Calculated properties

When an InGa2PAs2(100) slab (space group Imm2) (6.1 Å thick film) is calculated with HSE06@PBE, the E_vac − E_VBM is 5.54 eV. When the Ag_Pd defect in ThPd4Al8 (space group C2/m) (1 in every 8 substituted) is calculated with r²SCAN, the substitution energy is 1.76 eV. When a TaMoN2(10-10) slab (space group P-3m1) (5.0 Å thick film) is calculated with optB88-vdW (remark: doubtful), the electronic density of states near the Fermi level (within about 0.2 eV) is 0.375 states/eV per atom. We ran r2SCAN+rVV10 on the N_O defect in argutite (GeO2) (1 in every 16 substituted) and found that its net spin magnetic moment per cell is 1 μ_B and its maximum local spin moment is 0.622 μ_B. We ran rev-vdW-DF2 on the (11-20) surface of SrIn2P2 (space group P63/mmc) (8.3 Å film) (remark: doubtful: it includes the strain energy of another functional's geometry) and found that its surface energy per unit area is 0.86 J m⁻². When the V_C⁰ defect in Al2CTe (space group R3m) (28-site supercell) is calculated with r²SCAN, the computed E_LUMO − E_HOMO is 0.025 eV. When a film with its surfaces parallel to the (11-20) planes of CaMg (thickness ≈ 7 Å, indexed as {110} in the underlying cubic cell, Li substituted for the outermost Ca) is calculated with PBE, the electron work function is 3.25 eV. When TiSi (space group Cmmm) is calculated with r²SCAN, the electronic density of states near the Fermi level (within about 0.2 eV) is 0.505 states/eV per atom and the Fermi velocity averaged over the Fermi surface is 4.753 10⁵ m/s. We ran PBE on ordered GaP0.8Sb0.2 (space group Imm2) and found that its enthalpy of formation is -0.33 eV per atom. When Mg3Al2Si3N8 (space group Pm) is calculated with PBEsol, the average distance from Mg to its 4 nearest neighbors is 2.029 angstrom. We ran r²SCAN on a substitutional vanadium atom (11-fold site) in Ti (space group P6/mmm) (1 in every 36 substituted) and found that its electronic density of states near the Fermi level (within about 0.4 eV) is 1.015 states/eV per atom. When ordered HfSi0.5Ge0.5O4 (space group Immm) is calculated with RPBE (remark: doubtful: it includes the strain energy of another functional's geometry), the excess enthalpy over a mechanical mixture of Cmmm HfSiO4 and Cmmm HfGeO4 is 1.243 meV atom⁻¹. When TaMoS4 (space group Pmmn) is calculated with r2SCAN+rVV10, the enthalpy of formation is -1.15 eV per atom. We ran PBEsol on ordered Hf0.75Ti0.25 (space group Imm2) and found that its electronic density of states near the Fermi level (within about 0.4 eV) is 1.064 states/eV per atom. We ran PBEsol on an ordered InP0.2As0.6Sb0.2(11-20) slab (space group R3m) (4.3 Å thick film) and found that its surface energy per unit area is 0.42 J m⁻². When the Si_Sb defect (next to 3 Ge and 1 Hg) in HgGeSb2 (space group R3m) (dopant: Si, 25%) is calculated with PBEsol, the a is 4.213 angstrom, the lattice parameter c is 22.49 angstrom, the average bond length at the dopant site (4 nearest neighbors) is 2.519 angstrom and the volumetric strain based on volume per atom is -8.963 %. We ran PBEsol on a RbGdS2(11-20) slab (space group R-3m) (6.1 Å thick film) and found that its EA is 2.85 eV. We ran rSCAN on the V_Te⁰ defect in KLiTe (space group P4/nmm) (biaxially strained by +1.5% in the (001) plane, supercell of 24 atoms, pure-element chemical potentials) (remark: doubtful: it includes the strain energy of another functional's geometry) and found that its defect formation enthalpy ΔHf is 4.52 eV. When an In2Bi(11-20) slab (space group P-6m2) (13.6 Å thick film) is calculated with LDA, the electronic density of states near the Fermi level (within about 0.2 eV) is 0.513 states/eV per atom. When the Si_Ge defect in lonsdaleite Ge (1 in every 36 substituted) is calculated with PBEsol, the a is 4.001 angstrom, the lattice parameter c is 6.601 angstrom, the average bond length at the dopant site (4 nearest neighbors) is 2.420 angstrom and the volumetric strain based on volume per atom is -0.386 %. We ran PBE+D3(BJ) on an isolated sheet of ordered MoS1.5Se0.5 (space group P21/m) (1-layer slab) and found that its average nearest-neighbour interatomic distance is 2.421 angstrom, its thickness excluding van der Waals radii is 3.292 angstrom, its a is 3.184 angstrom and its cell length b is 5.509 angstrom. We ran vdW-DF2 on the Nb_Zr⁰ defect (next to 6 N) in Zr2Nb3CN4 (space group Cm) (relative to the pure elements, supercell of 30 atoms) (remark: doubtful: it includes the strain energy of another functional's geometry) and found that its defect formation enthalpy ΔHf is 1.32 eV. We ran PBEsol on a (100) film of InGaO3 (about 13 Å thick (on the ordered crystal's own axes), with Al for the outermost In) and found that its EA is 4.64 eV. When a Mo3InTe3(0001) slab (space group P63/m) (9.2 Å thick film) is calculated with HSEsol, the computed energy band gap is 0.45 eV. Experiment gives bulk Mo3InTe3 (P63/m) a band gap of 0 eV (a metal, no gap). We ran PBEsol on the Al_Sn defect in ScSnSe2I (space group I-4m2) (1 in every 5 substituted) (remark: doubtful: it includes the strain energy of another functional's geometry) and found that its substitution energy is -0.09 eV. When the (0001) surface of β-Ge3N4 (space group P63/m) (7.8 Å film) is calculated with rev-vdW-DF2, the computed energy band gap is 0.62 eV. We ran SevenNet-l3i5 (machine-learned potential) on the V_C⁰ defect (site 1 of 3) in ordered W0.2Mo0.8C (space group Amm2) (relative to the pure elements, supercell of 30 atoms) and found that its defect formation enthalpy ΔHf is 1.61 eV. We ran MACE-MPA-0 (machine-learned potential) on the Pt_Pd⁰ defect in L10 PdPt (32-atom host supercell, Pd-rich regime) and found that its defect formation enthalpy ΔHf is 0.07 eV. When a LiMnS2(11-20) slab (space group R-3m) (7.0 Å thick film) is calculated with MACE-MPA-0 (machine-learned potential) (remark: not the ground state), the surface energy per unit area is 0.50 J m⁻². We ran HSEsol on the V_O⁰ defect (next to 1 Cu and 1 Li) in LiLa4CuO8 (space group Cmmm) (28-site supercell) and found that its computed E_LUMO − E_HOMO is 1.053 eV. When a TiNbSi4(110) slab (space group F222) (6.2 Å thick film) is calculated with PBE, the electron work function is 4.21 eV. When the (10-10) surface of wurtzite CdSe (space group P63mc) (7.4 Å film) is calculated with HSEsol, the computed minimum vertical band gap is 2.215 eV. Experimentally, bulk CdSe (P63mc) has a band gap of 1.74 eV (300 K).